SiO$_2$ (P4$_1$2$_1$2), α-cristobalite, shear on (001) along [010], other stresses relaxed by r2SCAN meta-GGA (remark: past the peak, where the crystal may have given way) => length of the most stretched Si–O bond at 7% shear strain 1.613 Å
non-crystalline In–Ga–Zn oxide with [In]:[Ga]:[Zn] = 2:1:2, Zn atom (bonded to 4 O; 3.48 Å from the defect) at an O vacancy holding one H (charge -1; as H on metal; the missing O was bonded to 2 In and 2 Zn; nearest metals In at 2.0 Å, Zn at 2.0 Å, In at 2.1 Å, Zn at 2.3 Å and Ga at 3.4 Å) by r2SCAN meta-GGA (remark: not checked against measurements; a learned potential made the glass; it may ionize in a larger cell; metals trap two of the electrons, and in HSE06 such forms are almost never as stable as charge +1; without the cell's charged background, about 0.2 eV higher per unit of positive charge; with the core hole its sign may differ) => Zn 1s XPS binding energy shift (initial-state approximation) referenced to the mean of all Zn sites in the defect-free film -0.10 eV, change in the atom's initial-state Zn 1s binding energy on introducing the defect -0.06 eV
amorphous Ga-Zn oxide (Ga:Zn = 5:1), H atom (neighbours Ga at 1.55 Å (which has 3 O), Zn at 1.93 Å (4 O), Zn at 2.15 Å (4 O); nearest O at 2.33 and 2.37 Å) at an O vacancy with one H 3.9 Å away (charge -1; as H on metal; the missing O was bonded to 2 Ga and 2 Zn; the metals nearest to the vacant site are Ga at 1.4 Å, Ga at 1.7 Å, Ga at 2.1 Å, Ga at 3.0 Å and Ga at 3.6 Å) by LAK on r2SCAN geometries (remark: such values missed their lab check, which had only other elements; a learned potential made the glass; metals trap two of the electrons) => NQCC C_Q for ²H 0.088 MHz, asymmetry η$_Q$ of the quadrupole coupling tensor 0.23
hydrogenated amorphous silicon carbide (SiC:H) with 42% H (modelled as Si40C44H60), reaction Si-CH3 + HBr → Si-Br + CH4 of one molecule with one Si-CH3 bond, lowest found in a search over such bonds by r2SCAN on r2SCAN+rVV10 geometries (remark: barely checked against measurements; the glass is a bond-switching model; probably about 0.2 eV too low, to judge by coupled cluster on molecules; a higher saddle may lie on the way) => transition-state energy relative to the gas-phase molecule and pristine glass 1.09 eV
Mo-doped Zn$_2$SnO$_4$ (P$_{4122}$) with 6.25% of the Sn sites substituted (7.7×10²⁰ cm⁻³), periodic dopants in charge state q = 0, undoped lattice parameters from r2SCAN, w/o SOC by LAK on r2SCAN geometries (remark: not checked against measurements) => mean energy of the minority-spin Mo d level in the conduction band above the valence band edge 4.20 eV, lowest energy of the minority-spin Mo d-like level lying in the conduction band, measured from the valence-band maximum 3.77 eV, upper edge of the minority-spin molybdenum d level in the conduction band above the valence-band maximum 4.74 eV, filling fraction of the minority-spin Mo d level resonant with the conduction band 0.0 %, localisation on Mo of the minority-spin Mo d level resonant in the conduction band 72 %
the gas-phase protolysis AlH(CH3)2 + CH3CH2OH → AlH(CH3CH2O)(CH3) + CH4 by transition-state theory with Eckart tunneling on PW6B95-D3(BJ)//ωB97X-D3(BJ) (remark: the same calculation in ωB97M-V missed its lab check on rates; overstated, as the saddle lies below the reactants) => base-10 logarithm of the limiting high-pressure rate constant k$_∞$ in cm³ molecule⁻¹ s⁻¹ at 100 °C -12.4, base-10 logarithm of the limiting high-pressure rate constant k$_∞$ in cm³ molecule⁻¹ s⁻¹ at 200 °C -12.9, base-10 logarithm of the limiting high-pressure rate constant k$_∞$ in cm³ molecule⁻¹ s⁻¹ at 300 °C -13.2, base-10 logarithm of the limiting high-pressure rate constant k$_∞$ in cm³ molecule⁻¹ s⁻¹ at 400 °C -13.4
Ge, substitutional phosphorus adjacent to substitutional bismuth, overall spin moment 1 μB when the defect charge is +1, 0 μB when it is 0 by r2SCAN meta-GGA (remark: one charge is never the lowest (negative U); it has rearranged away from the named sites; one vibration describes it poorly; from an extrapolated curve; such values missed their lab check) => Huang-Rhys parameter for charge state +1, from the relaxed geometry of charge state 0 42, Huang-Rhys parameter for charge state 0, from the relaxed geometry of charge state +1 23
uncovered (110) surface of SnO$_2$ with the rutile structure, ordered monolayer of the carboxylic acid C19H38O2 (R-COOH → RCOO* + H*, R = octadecyl, H* on a surface anion), areal density 4.66 nm⁻², 2-molecule supercell by BEEF-vdW on rev-vdW-DF2 geometries (remark: this kind of calculation missed its lab check; sensitive to the slab's thickness; such changes were mostly too negative; not every molecule is bonded to the surface; protons moved, so the layer isn't quite the equation's product) => work function change upon coating (vacuum level shift, no band bending) -2.02 eV